[r2SCAN on HSE06 geometries] zinc-blende GaAs in F-43m, Ga on As's site next to a vacancy of As, charge 0, spin 1/2, about C1 symmetry: total spin-up minus spin-down population of the As atoms = 0.37 electrons, total spin-up minus spin-down population of the Ga atoms = 0.63 electrons
[r2SCAN on HSE06 geometries] 4H-SiC in P63mc, As–Cl defect pair (As_Si–Cl_C), 4H, charge -1, S = 1/2, hexagonal C and Si sites, approx. C1 symmetry: total spin-up minus spin-down population of the As atoms = 0.00 electrons, total spin-up minus spin-down population of the C atoms = 0.30 electrons, total spin-up minus spin-down population of the Cl atoms = 0.02 electrons, total spin-up minus spin-down population of the Si atoms = 0.68 electrons
[r2SCAN on HSE06 geometries] diamond cubic Si, As–S defect pair (As_Si–S_Si), spin-1/2 center with charge 0, near-Cs symmetry (remark: the cell is far too small for this state): total spin-up minus spin-down population of the As atoms = 0.01 electrons, total spin-up minus spin-down population of the S atoms = 0.02 electrons, total spin-up minus spin-down population of the Si atoms = 0.97 electrons